DFT results

compound; case; functional; remark; result
Co2MnSi(110) contact on K2Se(110); -; r2SCAN+rVV10 with HSE06 band edges; this method failed a lab check: a barrier's change between two metals on one substrate; "Schottky barrier height for electrons 0.85 eV; Schottky barrier height for holes 2.11 eV"
film of tetragonal ZrO2(001) on Ni(100); -; r2SCAN+rVV10; "an idealized interface; this method failed its lab check"; "high-frequency (clamped-ion) inverse interface capacitance -0.4 m²/F; frozen-ion interfacial contribution to the equivalent oxide thickness -0.2 angstrom"
monolayer GaS on a Pd(100) electrode; -; r2SCAN+rVV10; -; "unrelaxed work of adhesion 1.316 J/m^2; interlayer distance 2.117 angstrom; contact work function 5.162 eV; shift of the vacuum level caused by the 2D overlayer -0.471 eV"
film of V6C5(0001) on ZnTe(111)B; -; r2SCAN+rVV10; this method failed a lab check: work of separation; ideal work of separation 1.60 J/m^2
Ca3SnO(100) on NdBO3(101); -; r2SCAN+rVV10 with HSE06 band edges; 4f levels left out; "barrier height for holes going from the film to the substrate 5.56 eV; barrier height for electrons going from the substrate to the film -0.62 eV"
interface between Ta3Pt and a-Al2O3; -; r2SCAN; a learned potential made the glass; "vacuum work function of the separated metal slab 4.107 eV; unrelaxed W_sep 2.876 J/m^2"
ZrSi2(021) contact on Mg3BN3(10-10); -; r2SCAN+rVV10 with HSE06 band edges; this method failed a lab check: a barrier's change between two metals on one substrate; "Schottky barrier height for electrons 1.62 eV; Schottky barrier height for holes 0.96 eV"
CuInTe2(103) on CuGaTe2(103), coincidence cell 2; -; r2SCAN+rVV10 with dielectric-dependent hybrid r2SCAN band edges; not checked against measurements; "barrier height for holes going from the film to the substrate -0.03 eV; barrier height for electrons going from the substrate to the film -0.39 eV"
KN3(100) on TlInTe2(110); -; r2SCAN+rVV10 with HSE06 band edges; -; "barrier height for holes going from the film to the substrate -1.92 eV; barrier height for electrons going from the substrate to the film 2.69 eV"
Fd-3m HfMo2(100) on P2/c GdTaO4(001); -; r2SCAN+rVV10 with HSE06 band edges; "this method failed a lab check: a barrier's change between two metals on one substrate; 4f levels left out"; "Schottky barrier height for electrons 1.38 eV; Schottky barrier height for holes 4.22 eV"
Ni(111) on La-terminated X1 oxyorthosilicate-structured La2SiO5(010); -; r2SCAN+rVV10 with HSE06 band edges; -; Schottky barrier height for electrons 2.45 eV
ScPd2Ga/4H-SiC(000-1) stack; -; r2SCAN; -; interfacial energy per unit area (γ_int) 1.32 J/m^2
4H-SiC channel with an a-TaO1.52N0.65 dielectric; -; r2SCAN with hybrid band edges; a learned potential made the glass; valence band offset (barrier for holes from the semiconductor into the insulator) 0.957 eV
interface between crystalline Tc and a-Al2O3, interfacial oxygen 7 nm⁻²; -; r2SCAN; a learned potential made the glass; "vacuum work function of the separated metal slab 5.740 eV; unrelaxed W_sep 1.631 J/m^2"
In0.375Ga0.625As/Al0.375Ga0.625As0.5625Sb0.4375 on InP(001); -; HSE06+SOC; -; "barrier height for electrons going from the first layer to the second layer 0.746 eV; barrier height for holes going from the first layer to the second layer -0.132 eV; calculated bandgap of the first layer 0.602 eV; calculated bandgap of the second layer 1.216 eV"
Hf2Ga3/Si(110) stack; -; r2SCAN; -; interfacial energy per unit area (γ_int) 0.85 J/m^2
monolayer MoSSe (S side down) on a Rh(111) electrode; -; r2SCAN+rVV10 with HSE06 band edges; this method failed a lab check: a barrier's change between two contacts, against spectra; "Schottky barrier height for electrons 0.74 eV; Schottky barrier height for holes 1.207 eV"
Nb3Se4/Si(110) stack; -; r2SCAN; -; interfacial energy per unit area (γ_int) 0.92 J/m^2
As segregated at the SiO2/Si(111) interface on the Si site, graded interface model; 1.95×10¹⁴ per cm²; r2SCAN; "a nearly equal site gives another shift; energies inside the oxide are probably several eV too high; an idealized interface; this method failed its lab check"; "relative energy when substituting for Si in the bulk-like region of Si (main interface site = 0) 0.01 eV; substitutional dopant energy in the sixth silicon atomic layer from the interface, referenced to the primary interface site 0.05 eV; energy change on moving the impurity from the main interface site to a substitutional site in the third atomic layer of Si 0.01 eV; energy with respect to the main interfacial site when replacing Si in the first atomic layer of silicon 1.48 eV; E(Si site, 2nd atomic layer of Si) − E(main interface site) 0.00 eV; energy difference ΔE (Si site in the bulk-like region of SiO2 minus main interfacial site) 6.21 eV"
largely disordered Zn3Al on amorphous HfSiO4 with 7 O/nm² between them; -; r2SCAN; a learned potential made the glass; vacuum work function of the separated metal slab 4.718 eV
NbPt2/InAlAs2(001) stack; -; r2SCAN with HSE06 band edges; this method failed its lab check; "Schottky barrier height for electrons 0.54 eV; Schottky barrier height for holes 0.82 eV"
Fe(110) on zircon-structured YVO4(100); -; r2SCAN+rVV10; -; interfacial distance 1.36 angstrom
RhO2/3C-SiC(001) stack; -; r2SCAN; -; interfacial energy per unit area (γ_int) -4.25 J/m^2
film of β-W(100) on YNi2(100); -; r2SCAN+rVV10; -; "ideal work of separation 5.05 J/m^2; closest atomic contact across the interface 2.44 angstrom; V_CPD 0.41 eV"